Computed values

We ran r²SCAN on Li2YScCO2 (R3m) and found that its formation energy is -1.97 eV/atom.

When N9Si3Y5 (Cmce) is calculated with r2SCAN with independent particles and HSE06's gap, at long wavelengths, the long-wave birefringence by independent particles is 0.065 and the long-wave refractive index by independent particles is 2.42.

When Cs4O4Sn (C2/c) is calculated with r²SCAN, the shear modulus is 9 GPa and the Young's modulus is 23 GPa.

We ran r2SCAN+rVV10 on Li6Nb2O7 (P-1) and found that its magnetic moment is 0.00 μB/atom.

We ran r²SCAN on the cubic O3Y2(111) surface and found that its ionization potential is 5.65 eV.

We ran r²SCAN on Ac2MnO4 (P42/ncm) and found that its shear modulus is 45 GPa and its Young's modulus is 119 GPa.

When Ge5Li13Mg3Pd5Te3 (R3m) is calculated with PBEsol, the magnetic moment is 0.00 μB/atom.

When Co2SnTeTi2 (I-42d) (temperature: 300) is calculated with r2SCAN+rVV10, the lattice thermal conductivity in its best direction at 300 K by the Boltzmann equation in r2SCAN is 20.62 W/(m K), the mean lattice thermal conductivity with one isotope of each element at 300 K by the Boltzmann equation in r2SCAN is 20.74 W/(m K), the share of the heat-carrying phonons' scattering that is by four-phonon collisions at 300 K by the Boltzmann equation in r2SCAN is 2.8 %, the free path beyond which half of the heat is carried at 300 K by the Boltzmann equation in r2SCAN is 96.4 nm, the lattice thermal conductivity along a at 300 K by the Boltzmann equation in r2SCAN is 20.62 W/(m K) and the lattice thermal conductivity along b at 300 K by the Boltzmann equation in r2SCAN is 20.62 W/(m K).

When ordered In0.75Al0.25P (P-43m) is calculated with G0W0 from r2SCAN, the complexity factor of the holes by G0W0 is 2.6, the hole mass by G0W0, in the lightest direction is 0.69 mₑ, the hole mass by G0W0, in the heaviest direction is 0.69 mₑ, the assured complexity factor of the holes by G0W0 is 2.6 and the assured density-of-states mass of the holes by G0W0 is 1.31 mₑ.

We ran r2SCAN+rVV10 on CsCu2NbTe4 (Ama2) and found that its calculated band gap is 1.20 eV.

When Sr2TiGeO6 (P4/mmm) is calculated with HSE06, the calculated band gap is 3.36 eV.

We ran r²SCAN on CaO6SiTe (P21/c) and found that its formation energy is -2.12 eV/atom.

We ran r²SCAN on the (130) surface of Sr2LaO3 (Immm) and found that its surface energy is 0.54 J/m2.

When Sb2Sn (P-3m1) is calculated with r2SCAN+rVV10, the volume is 28.6 Å³/atom.

We ran r2SCAN+U on CoO4Rh2 (P21/m) and found that its bulk modulus is 192 GPa.

We ran r2SCAN+rVV10 on O2TlY (R-3m) and found that its magnetic moment is 0.00 μB/atom.

When VP2O6 (C2/c) is calculated with r2SCAN+U, the density is 3.30 g/cm³ and the energy above competing phases is 16 meV/atom.

When KBi(CO3)2 (P21) is calculated with rev-vdW-DF2, the density is 4.13 g/cm³ and the energy above competing phases is 14 meV/atom.

We ran r²SCAN on N5NbTi4 (I4/m) and found that its magnetic moment is 0.00 μB/atom.

When CoNiO2 (R-3m) is calculated with r2SCAN+U, the bulk modulus is 203 GPa.

When C7H12 (P-1) is calculated with HSE06+D3, the calculated least direct gap is 4.47 eV, the density is 1.08 g/cm³ and the energy above competing phases is 77 meV/atom.

When the HfTe(21-31) surface (P-6m2) is calculated with PBEsol, the surface energy is 1.07 J/m2.

When Al4La2O15Sr6 (C2) is calculated with HSE06, the calculated least direct gap is 5.56 eV, the density is 4.62 g/cm³ and the energy above competing phases is 39 meV/atom.

We ran r²SCAN on BaGaKMgSe4 (I-4) and found that its formation energy is -1.48 eV/atom.